| crystal | symmetry | method | remark | mixing energy relative to Pd<sub>4</sub>CuAg and Ni<sub>4</sub>CuAg in the C2/m structure [meV atom⁻¹] |
|---|---|---|---|---|
| AgCuNi<sub>2</sub>Pd<sub>2</sub> | No. 2 | LDA | doubtful: it includes the strain energy of another functional's geometry | 19.87 |